1. antiparallel bilayer of CdI2-type CaCl2 in AbC CbA stacking, bottom-up stacking notation, uppercase anions: optB86b-vdW (remark: not checked against measurements) relative stacking energy (AbC AcB set to zero) 70.35 meV per unit cell, vertical distance between the nearest atomic planes of adjacent layers 3.652 angstrom